formula & symmetry & system & theory & remark & result \\
\hline
wurtzite ZnO & P63mc & S on O's site next to a vacancy of Zn, in its lowest form at each charge & r²SCAN & not checked against measurements & relaxation volume in charge state -2 with the Fermi level at the valence band maximum 5.7 Å^3; relaxation volume at charge -2, Fermi level at the bottom of the conduction band 2.4 Å^3; formation energy shift per percent of tensile biaxial (001) strain, q = -2, at E_F = E_V -58 meV/%; strain derivative of the defect formation energy for uniaxial stress along [100] (tensile strain positive), charge state -2, E_F at the VBM, minimum over defect orientations -16 meV/%; strain coefficient of the formation energy (tension positive) for uniaxial loading along [100] with free lateral relaxation, most positive over orientations, charge -2, Fermi level at E_V -15 meV/% \\
quartz (silicon dioxide) & P3_221 & Ge(Si)–Mg(Si) center, charge -1, spin 1/2, about C1 symmetry, nucleus: O with 1 Ge at 1.74 Å and 1 Mg at 1.97 Å, with the most spin & r2SCAN on HSE06 geometries & HSE06, which gave the structure, may spread the hole too far & eQV_zz/h at the ¹⁷O nucleus 8.28 MHz; spin density integrated over the atom's Voronoi cell 0.498 electrons \\
Cl-covered Ta(110) (3.3 Cl atoms per nm² on the terrace) & - & etch step *TaOCl2 + *Cl → TaOCl3(g) (the Ta is an adatom, and takes Cl from the terrace), cell area 1.23 nm² & RPBE//r2SCAN+rVV10 & not checked against measurements & reaction energy including product desorption 2.31 eV; reaction energy with the products still adsorbed 0.63 eV; energy change on desorption of the gaseous product 1.69 eV; energy of reaction forming the adsorbed product, lowest-energy structure found 0.40 eV; energy cost of releasing the gaseous product from its lowest adsorbed form found 1.91 eV \\
(CH3)3CN-precovered Mo(110) (2.9 (CH3)3CN per nm²) with adsorbed CH2CH2OH & - & A = 1.75 nm² & r2SCAN+rVV10//rev-vdW-DF2 & the same calculation in rev-vdW-DF2 missed its lab check on clean surfaces & formation energy relative to CH4(g), H2O(g) and H2(g) 1.47 eV \\
amorphous In-Ga-Zn oxide (In:Ga:Zn = 1:3:6) & - & O atom (bonded to 1 Ga and 3 Zn; 2.58 Å from the defect) at interstitial H (charge -1; as H on metal; nearest metals Zn at 1.7 Å, Zn at 1.9 Å, Zn at 2.0 Å, Zn at 3.1 Å and Zn at 3.4 Å) & HSE06 on r2SCAN geometries & such values missed their lab check; a learned potential made the glass; usually not the lowest form at this charge; includes a lasting rearrangement of the glass & oxygen-17 quadrupolar coupling C_Q 3.30 MHz \\
free-standing ZrO2 slab (parent phase: monoclinic P21/c, orientation: (-111), cation layers: 6) & - & bare, doped with 1 N for O and 1 F for O per 44 Å² cell, dopants in the middle layers & one-shot HSE06 on r2SCAN+rVV10 orbitals and geometries & not checked against measurements & N doping energy relative to HF and NH3 as reactants and H2O as product 1.539 eV per N \\
ZnSe (zinc(II) selenide) & - & Al(Zn)–Li(Zn) center, q = 0 & r²SCAN & such values missed their lab check, which had only other elements & average change in zinc 2p binding energy from its perfect-crystal value for 2 atoms 5.3 Å from the defect center (initial-state approximation) -0.17 eV; initial-state ΔE_B(Zn 2p), defective minus perfect crystal, for a single atom 6.0 Å from the defect centre (lower signed value of 2 site types there) -0.19 eV; initial-state Zn 2p core-level binding energy shift relative to the pristine crystal for an atom 6.0 Å from the defect center (higher value of 2 inequivalent site types at that distance) 0.17 eV \\
monoclinic hafnium dioxide & - & W(Hf)–V(Hf) center, total spin moment of 1 μB in the +1 charge state and 0 μB in the 0 charge state, with a metastable structure in the 0 charge state & HISS & one charge is never the lowest (negative U); the host also self-traps holes; such values missed their lab check & vertical emission energy for radiative hole capture at charge state 0 0.65 eV; vertical absorption energy for exciting a valence band electron to the defect at charge +1 4.06 eV \\
HfZrO4 (hafnium zirconate) & Pc & Y(Zr)–H(i) center, total spin moment of 1 μB in the -1 charge state and 0 μB in the -2 charge state, with a metastable structure in the -1 charge state & HISS & one charge is never the lowest (negative U); such values missed their lab check & lattice relaxation energy in charge state -1, starting from the relaxed structure of charge state -2 2.00 eV; dimensionless Huang–Rhys coupling constant S for the defect relaxing in charge state -1 from its charge -2 geometry 72; effective vibrational quantum ħΩ at charge -1 along the generalized coordinate Q between charge states -1 and -2 25 meV; lattice relaxation energy in charge state -2, starting from the relaxed structure of charge state -1 2.69 eV; dimensionless Huang–Rhys coupling constant S for the defect relaxing in charge state -2 from its charge -1 geometry 75; effective vibrational quantum ħΩ at charge -2 along the generalized coordinate Q between charge states -1 and -2 33 meV \\
Si (elemental silicon) & - & Pt(Si)–Zn(Si) center, charge -1, spin 1/2, about Cs symmetry, nucleus: Si with 4 Si at 2.35 to 2.36 Å, 3.92 Å from the atom with the most spin, mean of 2 alike & PBEsol on HSE06 geometries & sensitive to the k-mesh & spin density integrated over the atom's Voronoi cell 0.017 electrons \\
gas-phase reaction Rh(iPr-amd)(CO)2 + NH3 → Rh(NH2)(CO)2 + HiPr-amd & - & iPr-amd: N,N'-diisopropylacetamidinato & transition-state theory on r2SCAN-D4//PBE0-D3(BJ) & not checked against measurements; the saddle lies below the separated products; the barrier from the reactants' complex may be much higher & log10 of the pseudo-first-order rate constant in s⁻¹ at 100 Pa of co-reactant and 300 °C -2.6; log10 of the pseudo-first-order rate constant in s⁻¹ at 100 Pa of co-reactant and 400 °C -0.7 \\
β-Si3N4(0001) surface with 6.0 NH2/nm² and 6.0 NH/nm² & - & reaction N-SiH2(NEt2)* + NH2 → N-SiH(NH2)(NEt2)* + H (ligand's substitution by a radical; following N-H* + SiH2(NEt2)2 → N-SiH2(NEt2)* + HNEt2; the grafted Si is bonded to one NH of the surface), surface supercell of 1.50 nm² & HSE06-D3(BJ)//r2SCAN+rVV10 with a ωB97M-V cluster correction & not checked against measurements; a barrierless path may exist; a higher saddle may lie on the way; a lower path may exist & E_TS − E(separated reactants) 0.12 eV; reverse activation energy from the adsorbed products 0.93 eV \\
a single Mn adatom at a B step (with a triangular microfacet) of Os(0001) & - & - & r2SCAN+rVV10 & - & adsorption energy difference between the foot of the step and the terrace (step minus terrace, negative if the step is favored) -0.461 eV \\
NO on the (101) face of Al/Cu-terminated θ-CuAl2 & - & - & detailed balance with unit sticking on RPBE//rev-vdW-DF2 & the same calculation in rev-vdW-DF2 missed its lab check on binding energies & log10 of the desorption rate constant in s⁻¹ at 200 °C -5.4; log10 of the desorption rate constant in s⁻¹ at 300 °C -1.5; log10 of the desorption rate constant in s⁻¹ at 400 °C 1.3 \\
reaction in which OH⁻, accompanied by N(CH3)4⁺, splits the Si–N bond of the silicon nitride model fragment Si(NH2)3-N(SiH3)2 in an aqueous medium & - & explicit solvation by 3 extra waters, 1 molar etchant in preassociated form, associative channel & r2SCAN-D4/SMD//B3LYP-D4 & this method missed its lab check; ωB97M-V's Si-N barriers are far below those from measured etch rates & lg(k/s⁻¹) per bond from Eyring theory at 25 °C and c(preassociated etchant) = 1 mol/L 3.6 \\
S-treated OSi2≡Si dangling bond near the interface of the HfO2/SiO2 bilayer on Si(001) & - & top interface SiO2/Si(001), no. 1, 0.6 Å on the Si side & HSE & one site in one model; the site was built around H, so may be tight; a lower structure may be missing; the passivant also bonds to other atoms; its rebonding leaves an atom further out short of a bond; not checked against measurements & S binding energy at fixed charge state q = 0 (free-atom reference, positive = bound) 3.42 eV; energy required to remove S as a free atom with E_F at the top of the Si valence band 3.02 eV \\
ZnO (P63mc) with Ta on 6.25% of the Zn sites (2.6×10²¹ cm⁻³) & - & periodic array of neutral dopants, at the undoped r2SCAN lattice, site symmetry 1, no spin-orbit coupling & TASK on r2SCAN geometries & not checked against measurements; the host is distorted throughout the cell; another form is close in energy, and other methods may prefer it; its carriers are neither clearly free nor bound; the conduction band edge is ill-defined & energy of the lowest split conduction-band-edge level in the doped crystal relative to the undoped edge -1.075 eV; unfolded spectral weight of the lowest component of the split conduction band minimum 48 %; conduction band edge shift ΔE_c on doping (second-lowest split level) 0.977 eV; spectral weight of the second-lowest CBM-derived level 35 % \\
reaction Si3H8* + Cl* → SiH3SiH2SiH2* + HCl* on Si-terminated PtSi(011) (axes b < a < c) precovered with 6.3 Cl per nm² & - & A = 1.58 nm² & harmonic transition-state theory on RPBE//rev-vdW-DF2 & the layer rearranges into a higher form than its reference, and a lower one may exist & log10 of the forward rate constant in s⁻¹ at 200 °C, per site at unit coverages -16.2; log10 of the forward rate constant in s⁻¹ at 300 °C, per site at unit coverages -11.4; log10 of the forward rate constant in s⁻¹ at 400 °C, per site at unit coverages -8.0 \\
hydrogenated amorphous carbon (a-C:H, 36 at.% H, C96H54 cell) & - & reaction C=C + NH3 → C(NH2)-CH of one molecule with one C=C bond, at one 1.36 Å bond picked for a low transition state, with the attacked C bonded to 3 C, and the double bond's other C to 3 C at angles of 117° and 124° to the bond & transition-state theory on r2SCAN+rVV10 & not checked against measurements; the glass is a bond-switching model; no tunnelling or back reaction & pre-exponential factor including the ZPE term at 900 °C (log10 of the value in s⁻¹) 12.4 \\
Ru(0001), with a quarter layer of O in hcp hollows (2×2) & - & band of the C-H stretch of CH2 bonded to C and two Ru (the higher in wavenumber of 2 such; one mode per cell) at the reacting site after the step ZnEt2 → ZnEt* + Et*, 1.0 nm² cell & GGA-PBEsol & not checked against measurements; the product may have lower forms & IR intensity per cell with the field normal to the surface 0.0 km/mol \\
outward diffusion of O at the Co/Si-terminated CoSi2(110) surface & - & 1.2 O atoms/nm², from its most stable site up to 2.15 Å deep to that on the surface & r2SCAN+rVV10 + harmonic transition-state theory on rescaled rev-vdW-DF2 geometries and vibrations & not checked against measurements; a lower route may have been missed & log10 of the rate coefficient in 1/s at 200 °C 3.3; log10 of the rate coefficient in 1/s at 300 °C 5.0; log10 of the rate coefficient in 1/s at 400 °C 6.1 \\
C & Fd-3m & Al on C's site next to O on C's site, charge 0, spin 1/2, about Cs symmetry, nucleus: C with 4 C at 1.53 to 1.55 Å, 2.34 Å from the atom with the most spin & HSE & - & isotropic ¹³C hyperfine coupling constant 29.3 MHz; dipolar ¹³C hyperfine coupling constant T (A∥ = a_iso + 2T) 3.53 MHz; spin density integrated over the atom's Voronoi cell 0.029 electrons; s contribution to the site's PAW-sphere spin magnetisation 0.004 electrons; net p-electron spin within the atom's projector augmented-wave sphere 0.016 electrons \\
wurtzite GaN & P63mc & Mn on Ga's site next to interstitial F, charge 0, spin 3/2, about Cs symmetry, nucleus: Ga with 4 N at 1.94 to 1.98 Å, 3.22 Å from the atom with the most spin & HSE & - & ⁶⁹Ga quadrupolar coupling constant C_Q 8.58 MHz; η_Q 0.20; spin density integrated over the atom's Voronoi cell 0.009 electrons; s contribution to the site's PAW-sphere spin magnetisation 0.004 electrons; net p-electron spin within the atom's projector augmented-wave sphere 0.007 electrons \\
Ir(111) covered by a quarter monolayer of fcc-hollow O in a (2×2) structure & - & band of the C-C stretch of CH bonded to two C and Ru (mixed with the bend of CH bonded to two C and Ru; the higher in wavenumber of 2 such; 4 modes per cell) at the reacting site after the step RuCp2 → C10H9Ru* + H* (RuCp2 dissociates at a C-H bond of a ring), simulation cell of 1.0 nm² & r2SCAN+rVV10 & not checked against measurements; the product may have lower forms & IR intensity per cell with the field normal to the surface 4.2 km/mol \\
free-standing (0001) film of hexagonal La2O3, space group P-3m1, 6 cation layers thick & - & 3.9 × 3.9 × 6.1 Å indexing cell, p(2×2), bare, 1 Sc_La per 53 Å² cell, dopants away from both surfaces in the middle layers & one-shot HSE06 on r2SCAN+rVV10 orbitals and geometries & not checked against measurements; the k-mesh can miss a band edge & IE (higher-E_vac face) 6.44 eV; ionization energy of the surface with the lower vacuum level 5.98 eV; electron affinity χ on the side with the higher vacuum level 1.35 eV; E_vac − E_CBM on the side where the vacuum level is lower 0.89 eV; computed electronic band gap (counting any surface states) 5.09 eV \\
corundum (aluminium oxide) & - & C(Al)–C(Al) center, charge +3, spin 1/2, about C1 symmetry, nucleus: O with 4 Al at 1.87 to 2.05 Å, 2.47 Å from the atom with the most spin & HSE & - & net p-electron spin within the atom's projector augmented-wave sphere 0.117 electrons \\
a single Co adatom on bare rutile TiO2(110) & - & unreacted with the surface & rev-vdW-DF2 & the same calculation in r2SCAN+rVV10 missed its lab check; an atom lies within the surface; depends on the slab's thickness & adatom binding energy E_b, free-atom reference (positive = bound) 3.29 eV \\
In-Ga-O in the amorphous phase (In:Ga at. ratio 1:5) & - & In atom (bonded to 6 O; 3.18 Å from the defect) at interstitial H (charge -1; as H on metal; nearest metals Ga at 1.6 Å, Ga at 2.3 Å, Ga at 2.4 Å, Ga at 2.9 Å and In at 3.2 Å) & r²SCAN & such values missed their lab check, which had only other elements; a learned potential made the glass; usually not the lowest form at this charge & quadrupole coupling constant C_Q of ¹¹⁵In 226 MHz; asymmetry parameter η of the electric field gradient tensor 0.38 \\
In-Ga-O in the amorphous phase (In:Ga at. ratio 3:1) & - & O atom (bonded to 4 In; 1.82 Å from the defect) at interstitial H (charge -1; as a hydroxyl; nearest metals In at 2.6 Å, In at 2.6 Å, In at 2.7 Å, In at 2.7 Å and In at 3.1 Å) & LAK on r2SCAN geometries & such values missed their lab check; a learned potential made the glass; metals trap two of the electrons, and in HSE06 such forms are almost never as stable as charge +1; includes a lasting rearrangement of the glass & oxygen-17 quadrupolar coupling C_Q -2.46 MHz \\
NiCl2* dissociation to NiCl* and Cl* on the Al/Ni-terminated NiAl(110) surface at a preadsorbed Al coverage of 12.8 nm⁻² & - & A = 0.94 nm² & RPBE//rev-vdW-DF2 & - & transition-state energy relative to the gas-phase reactant -3.13 eV; ΔΔE_TS (covered − clean, each vs. gas phase) -1.50 eV \\
Zr-O bond breaking by HF(aq) in ZrO2 modeled as a ZrF3-OZr(OH)3 cluster & - & 3 added explicit waters, c(etchant) = 1 mol/L, via initial addition of the new group to the metal & ωB97M-V/C-PCM//B3LYP-D4 & this method missed its lab check; includes the metal's uptake of water; the metal may hold too few waters; forms with a further bridge, which can be much lower, were left out & free energy of TS1 (Zr–F formation with H transfer) relative to the isolated reactants at 25 °C -114.6 kJ/mol; free energy of intermediate 1 (bond not yet cleaved, new ligand other than water bound to the metal) at 25 °C with respect to the separated reactants -187.2 kJ/mol; free energy at 25 °C of the second activated complex (2 hydrogen transfers) relative to the sum of the individual reactant free energies -99.5 kJ/mol; G_rel of intermediate 2 after coordination of a new non-water ligand to the metal and before bond cleavage (25 °C, reference: separated reactants) -193.5 kJ/mol; TS3 free energy vs. free reactants (Zr-O bond rupture, 25 °C) -129.5 kJ/mol \\
ZnSe (F-43m) with Sb on 3.12% of the Se sites (6.9×10²⁰ cm⁻³) & - & periodic array of neutral dopants, at the undoped r2SCAN lattice, site symmetry -43m, no spin-orbit coupling & LAK on r2SCAN geometries & not checked against measurements; another form is close in energy, and other methods may prefer it; its carriers are neither clearly free nor bound & host-core-aligned shift of the conduction band minimum (CBM) with doping 0.088 eV; band-unfolding weight of the CBM state 97 %; Sb-projected weight of the conduction-band edge 1.2 %; conduction-band-edge spin splitting ΔE_c (minority − majority) 0.008 eV \\